First-principles data

When Mg3ZnBeSe5 in P1 is calculated with r2SCANh, the enthalpy of formation is -1.25 eV/atom.
When tetragonal La2Na2Sb2O in I4/mmm, no. 139 is calculated with r2SCAN+rVV10, the enthalpy of formation is -1.63 eV/atom.
When tetragonal AlLiSiTe4 in I-4, no. 82 is calculated with HSEsol, the enthalpy of formation is -0.50 eV/atom.
We ran r2SCAN+rVV10 on CsSn2I5 in I4/mcm and found that its enthalpy of formation is -0.86 eV/atom.
We ran r2SCAN meta-GGA on monoclinic PaRbS3 in C2/m, no. 12 and found that its enthalpy of formation is -1.76 eV/atom.
When hexagonal CuCa2As2 in P6_3/mmc, no. 194 is calculated with r2SCAN meta-GGA, the enthalpy of formation is -1.00 eV/atom.
When Nd2Co2SiC in Immm is calculated with GGA-PBE, the enthalpy of formation is -0.46 eV/atom.
We ran r2SCAN meta-GGA on NaGeH3 in R3m and found that its enthalpy of formation is -0.01 eV/atom.
We ran r2SCAN meta-GGA on LiCrSe2 in Cmmm and found that its enthalpy of formation is -1.06 eV/atom.
When La3CrN5 in I4/mcm is calculated with r2SCAN meta-GGA, the enthalpy of formation is -1.40 eV/atom.
When cubic Ra2NaIO6 in Fm-3m, no. 225 is calculated with r2SCAN meta-GGA, the enthalpy of formation is -1.97 eV/atom.
Experiment gives VO2 (P21/c) a formation enthalpy of -715.5 kJ/mol (298 K). We ran r2SCAN meta-GGA on VO2 in P21/c and found that its enthalpy of formation is -2.61 eV/atom.
We ran r2SCAN+rVV10 on orthorhombic HfMg2O4 in Imma, no. 74 and found that its enthalpy of formation is -3.31 eV/atom.
When orthorhombic WCrO4 in Cmmm, no. 65 is calculated with r2SCAN+U, the enthalpy of formation is -2.26 eV/atom.
When BaGeOS2 in P212121 is calculated with GGA-PBE, the enthalpy of formation is -1.55 eV/atom.
We ran r2SCAN+U on orthorhombic Mn3BaO4 in Ama2, no. 40 and found that its enthalpy of formation is -2.13 eV/atom.
When orthorhombic AlSiO6P in I222, no. 23 is calculated with r2SCAN meta-GGA, the enthalpy of formation is -2.84 eV/atom.
We ran LAK on hexagonal MgKP in P6_3/mmc, no. 194 and found that its enthalpy of formation is -0.67 eV/atom.
When orthorhombic Ni7O8 in Cmmm, no. 65 is calculated with r2SCAN+U, the enthalpy of formation is -1.11 eV/atom.
As measured, OsCl4 (phase not stated) has a formation enthalpy of -254.8 kJ/mol, or -0.5282 eV/atom (298 K). We ran r2SCAN meta-GGA on trigonal OsCl4 in P-31m, no. 162 and found that its enthalpy of formation is -0.59 eV/atom.
When cubic ordered TlBr0.5Cl0.5 in Fm-3m, no. 225 is calculated with r2SCAN+rVV10, the enthalpy of formation is -1.08 eV/atom.
As measured, Al2O3 (α, R-3c) has a formation enthalpy of -1675.7 kJ/mol. When orthorhombic Al2O3 in Fdd2, no. 43 is calculated with r2SCAN+D4, the enthalpy of formation is -3.04 eV/atom.
We ran GGA-PBE on orthorhombic Cu3CsO4 in Cmmm, no. 65 and found that its enthalpy of formation is -0.68 eV/atom.
In experiments on MnCO3 (R-3c), the formation enthalpy is -1.83 eV/atom (298 K, precipitated). When rhodochrosite (MnCO3) in R-3c, no. 167 is calculated with r2SCAN+U, the enthalpy of formation is -1.85 eV/atom.